[r2SCAN+rVV10] Pb3SnTe4 in Pm-3m, (210) surface, ending in PbSnTe2 over Pb2Te2, from the bulk band edges: ionization potential (IP) = 4.02 eV
[HSE06] Sr2ZrTiO6 in I4/m, #87, (001)-oriented surface, terminated by ZrTiO4 over Sr2O2, from the bulk band edges: ionization potential (IP) = 6.58 eV
[HSE06] Cu2Ga2Se3S in C2, #5, (11-1)-oriented surface, terminated by Cu over GaSe2, from the bulk band edges: ionization potential (IP) = 5.68 eV
[HSE06] GaTi2V2Se8 in Imm2, #44, (011)-oriented surface, terminated by Ti over 3 Se, from the bulk band edges: ionization potential (IP) = 5.06 eV
[r²SCAN] MgBe2N2 in P-3m1, #164, (10-12)-oriented surface, terminated by half a layer of Mg over Be, from the bulk band edges: ionization potential (IP) = 3.59 eV
[r²SCAN] La2IrO5 in I4/m, (210) surface, ending in LaO over IrO3, from the bulk band edges: ionization potential (IP) = 4.17 eV
[r²SCAN] B-type Y2O3, (100)-oriented surface, terminated by YO over O, from the bulk band edges: ionization potential (IP) = 4.71 eV
[r2SCAN+rVV10] Al2BiAs in I-42d, #122, (110)-oriented surface, terminated by Al over BiAs, from the bulk band edges: ionization potential (IP) = 4.92 eV
[HSE06] alpha-FeF3, (10-14)-oriented surface, terminated by F over FeF, from the bulk band edges: ionization potential (IP) = 12.27 eV
[HSE06] Sr3MoO6 in R-3, #148, (11-20)-oriented surface, terminated by O (out of SrO2) over 2 Sr, from the bulk band edges: ionization potential (IP) = 5.11 eV
[r²SCAN] CuCo4GaS8 in F-43m, #216, (110)-oriented surface, terminated by half a layer of S over 2 Co, from the bulk band edges: ionization potential (IP) = 5.93 eV
[HSE06] Cu2In2Te3S in C2, (001) surface, ending in half a plane of Te over Cu, from the bulk band edges: ionization potential (IP) = 5.43 eV